Computed values

Pd4Pt in I4/m was studied in MACE-MPA-0 (machine-learned potential), where its formation energy per atom equals -0.02 eV per atom.
AgAsLi2S4 in I-42m was studied in sX-LDA, where its calculated band-gap energy equals 2.44 eV.
Within BEEF-vdW, MgAu3Zn4 in C2/m (remark: doubtful: it includes the strain energy of another functional's geometry) is found to have a formation energy per atom of -0.21 eV per atom.
Within SevenNet-l3i5 (machine-learned potential), a neutral interstitial oxygen atom (O_i) in N3Y2Zr in I4/mmm (30-atom cell, chemical potentials of the pure elements) is found to have a formation energy of -1.97 eV.
Within optB86b-vdW, AlInPd6 in Fm-3m is found to have a density of states N(E) averaged over approximately E_F ± 0.4 eV of 0.763 states/eV per atom.
Within HSE06+D3, a two-dimensional crystal of Hf2Se8TiZr in C2/m (1 monolayer) is found to have a calculated band-gap energy of 0.85 eV.
The (100) surface plane of Pb4SSe4Sn in I4/m (film thickness 14.3 Å) was studied in EV93, where its conduction band minimum below the vacuum level equals 3.25 eV.
Within HISS+SOC, CsF8Rb3 in Immm is found to have a V/N of 19.6 Å³/atom.
Ir5Ni2Pt3 in Cm was studied in DFT-PBEsol, where its V/N equals 13.7 Å³/atom.
The (001) surface of Pd2B in Pnnm (4.7 Å film) was studied in DFT (LDA), where its density of states N(E) averaged over approximately E_F ± 0.2 eV equals 0.456 states/eV per atom.
Cu4NiRh in P4/mmm was studied in DFT-r2SCAN, where its V/N equals 11.8 Å³/atom.
Within r2SCAN+D3(BJ)-ATM, the (10-10) surface plane of Mg3Pd2RhY3 in P-62m (film thickness 12.6 Å) is found to have an E_vac − E_F of 3.04 eV.
Within r2SCAN+rVV10, a neutral tungsten-on-tellurium antisite defect (W_Te) (site 4 of 4) in Nb2Se2Te4W in P3m1 (36-atom cell, chemical potentials of the pure elements) is found to have a formation energy of 3.59 eV.
Within N12, Sr3PdCu in P21/m is found to have a density of states N(E) averaged over approximately E_F ± 0.2 eV of 0.536 states/eV per atom.
Within rev-vdW-DF2, the (11-20) surface plane of Hf2N3Sc in P-3m1 (film thickness 9.5 Å) (remark: doubtful: it includes the strain energy of another functional's geometry) is found to have a specific surface energy of 3.20 J/m2.
Substitutional tungsten on the niobium site (W_Nb) in C4Nb2TaV in P4/mmm (1 out of 8) was studied in DFT-HSE06 (remark: doubtful: it includes the strain energy of another functional's geometry), where its energy of substitution equals 1.57 eV.
Cu4LiNi7 in Pmm2 was studied in DFT-PBEsol, where its density of states N(E) averaged over approximately E_F ± 0.4 eV equals 1.150 states/eV per atom, its spin polarization near the Fermi level equals -34.75 %, its largest single-site spin moment (m_max) equals 0.426 μ_B and its alloy formation enthalpy from the Pmm2 parent compounds Ni7Cu5 and Ni7Li5 equals -11.36 meV atom⁻¹.
Within DFT-PBEsol, the (100) surface plane of CaCu2GeSe4 in I-42m (film thickness 15.2 Å) is found to have a specific surface energy of 0.65 J/m2.
Ge4SSe3 in P21/m was studied in rVV10, where its lowest zone-center optical phonon frequency (negative if imaginary) equals 26.55 cm^-1.
Within DFT-HSE06, a two-dimensional crystal of SeTe3W2 in Pmc21 (1 monolayer) (remark: doubtful: it includes the strain energy of another functional's geometry) is found to have a formation energy per atom of -0.24 eV per atom.
The (110) surface plane of Hf2MnRh in Fm-3m (film thickness 11.2 Å) was studied in DFT-PBEsol, where its density of states N(E) averaged over approximately E_F ± 0.2 eV equals 0.712 states/eV per atom, its spin polarization near the Fermi level equals -37.78 % and its largest single-site spin moment (m_max) equals 2.454 μ_B.
The (001) surface plane of Ir2Ni in Pnma (film thickness 7.9 Å) was studied in DFT-r2SCAN, where its average nearest-neighbor distance equals 2.521 Å, its separation of the film's two opposite outermost atomic planes equals 6.319 Å and its minimum nearest-neighbour distance equals 2.487 Å.
Within DFT-r2SCAN, Ba8Ga2Zn in C2/m is found to have a V/N of 43.4 Å³/atom.
AsClNbO5Rb in P4/nmm was studied in DFT-HSE06, where its calculated min. direct gap equals 4.975 eV.